DFT results

HfPt4Se10 (#164), neutral H at an interstitial site, 45-atom cell, from the pure elements / rVV10 / formation enthalpy: 0.83 eV
TiRuO3 (R-3), neutral Ru vacancy, 40-atom cell, from the pure elements / PBEsol / formation enthalpy: -1.71 eV